Simulation summary

In2O3 in P63/mmc was studied in HSE, where its lowest q = 0 optical phonon frequency ν_opt (minus sign if imaginary) equals 69.12 cm⁻¹. trigonal IrTeI in P3m1 was studied in DFT-LDA, where its lowest q = 0 optical phonon frequency ν_opt (minus sign if imaginary) equals 125.9 cm⁻¹. Within r²SCAN, rhombohedral SrHfO3 (strontium hafnate) in R-3 (+1% (0001) biaxial strain) is found to have a lowest q = 0 optical phonon frequency ν_opt (minus sign if imaginary) of 114.8 cm⁻¹, an average high-frequency dielectric constant of 3.634, a directionally averaged long-wavelength refractive index of 1.906 and a linear birefringence (e-ray index minus o-ray index) of -0.100. Within MACE-MPA-0 (machine-learned potential), rhombohedral Pb6CdSTe6 in R3m (-0.75% (0001) biaxial strain) is found to have a lowest q = 0 optical phonon frequency ν_opt (minus sign if imaginary) of 18.86 cm⁻¹. orthorhombic TbGeBi in Cmcm was studied in SevenNet-l3i5 (machine-learned potential), where its lowest q = 0 optical phonon frequency ν_opt (minus sign if imaginary) equals 33.70 cm⁻¹. tetragonal Cu2ZnGeTe4 in I-42m (ε_[100] = -1.5%, uniaxial) was studied in PET-MAD-S 1.6 (machine-learned potential), where its lowest q = 0 optical phonon frequency ν_opt (minus sign if imaginary) equals 59.18 cm⁻¹. trigonal MgCd4ZnSe6 in P3m1 was studied in PET-MAD-S 1.6 (machine-learned potential), where its lowest q = 0 optical phonon frequency ν_opt (minus sign if imaginary) equals 24.20 cm⁻¹, its mean κ_lat (T = 300 K) equals 4.732 W m-1 K-1, its lattice thermal conductivity perpendicular to the c axis at 300 K equals 4.922 W m-1 K-1, its κL along the c axis at 300 K equals 4.351 W m-1 K-1 and its orientation-averaged phonon thermal conductivity at 300 K for isotopically pure material equals 4.853 W m-1 K-1. Within GGA-PBEsol, orthorhombic GeSSe in I212121 is found to have a lowest q = 0 optical phonon frequency ν_opt (minus sign if imaginary) of 47.75 cm⁻¹, an average high-frequency dielectric constant of 7.089, a mean κ_lat (T = 300 K) of 2.415 W m-1 K-1, an orientation-averaged phonon thermal conductivity at 300 K for isotopically pure material of 2.473 W m-1 K-1 and a directionally averaged long-wavelength refractive index of 2.663. tetragonal CuFeSe2 (copper iron selenide) in P-4m2 was studied in r²SCAN+rVV10 (remark: not the ground state), where its lowest q = 0 optical phonon frequency ν_opt (minus sign if imaginary) equals 103.3 cm⁻¹. Within HSE06+D3(BJ), AuGaTe2 in P1 is found to have a lowest q = 0 optical phonon frequency ν_opt (minus sign if imaginary) of 23.67 cm⁻¹. Sc3GaO6 in Cmc21 (at 12 GPa) was studied in GGA-PBEsol, where its lowest q = 0 optical phonon frequency ν_opt (minus sign if imaginary) equals 103.3 cm⁻¹, its average high-frequency dielectric constant equals 4.809 and its directionally averaged long-wavelength refractive index equals 2.193. Within PET-MAD-S 1.6 (machine-learned potential), monoclinic Rb2NaInI4 in P2/m is found to have a lowest q = 0 optical phonon frequency ν_opt (minus sign if imaginary) of 25.93 cm⁻¹. tetragonal Cs2MgSiS4 in I-42m was studied in r²SCAN, where its lowest q = 0 optical phonon frequency ν_opt (minus sign if imaginary) equals 29.00 cm⁻¹. orthorhombic CaLa2AgAl3Ge2 in Amm2 was studied in GGA-PBEsol, where its lowest q = 0 optical phonon frequency ν_opt (minus sign if imaginary) equals 78.64 cm⁻¹, its total EPC strength λ equals 0.589 and its electron MFP at 300 K equals 3.442 nm. monoclinic Pb9Te2Se in C2/m was studied in GGA-PBEsol (remark: doubtful: it relaxed to a cell whose proportions differ from the given one's by over 8%), where its lowest q = 0 optical phonon frequency ν_opt (minus sign if imaginary) equals -29.12 cm⁻¹. D019 Mn3Ge (+2.4% biaxial strain parallel to (11-20), zero out-of-plane strain) was studied in r²SCAN, where its lowest q = 0 optical phonon frequency ν_opt (minus sign if imaginary) equals 107.4 cm⁻¹. Within GGA-PBEsol, PbCd3S4 in Cm (+2% biaxial strain in the (100) plane) is found to have a lowest q = 0 optical phonon frequency ν_opt (minus sign if imaginary) of 31.99 cm⁻¹. Within PBEsol+U, cubic copper nitride (+1.5% (001) biaxial strain) is found to have a lowest q = 0 optical phonon frequency ν_opt (minus sign if imaginary) of 91.62 cm⁻¹. Within HSE, RaAlInTe4 in I222 is found to have a lowest q = 0 optical phonon frequency ν_opt (minus sign if imaginary) of 24.78 cm⁻¹. monoclinic Au2HgSiS2Se2 in C2 (same cell size and shape as Ag2HgSiS2Se2) was studied in PET-OMat-S (machine-learned potential), where its lowest q = 0 optical phonon frequency ν_opt (minus sign if imaginary) equals 29.59 cm⁻¹. Within vdW-DF2, L12 Pt3Pb in Pm-3m is found to have a lowest q = 0 optical phonon frequency ν_opt (minus sign if imaginary) of 52.36 cm⁻¹. Within SOGGA, cubic Cs2RbSbF6 in Fm-3m is found to have a lowest q = 0 optical phonon frequency ν_opt (minus sign if imaginary) of -70.26 cm⁻¹, an average high-frequency dielectric constant of 2.480, a directionally averaged long-wavelength refractive index of 1.575 and a linear birefringence (e-ray index minus o-ray index) of 0.000. tetragonal ordered Hf0.5Zr1.5Ag in P4mm was studied in GGA-PBEsol, where its lowest q = 0 optical phonon frequency ν_opt (minus sign if imaginary) equals 70.43 cm⁻¹. Within EAM (force field), orthorhombic MgPd5 in Cmmm (-1.2% (001) biaxial strain) is found to have a lowest q = 0 optical phonon frequency ν_opt (minus sign if imaginary) of 102.2 cm⁻¹.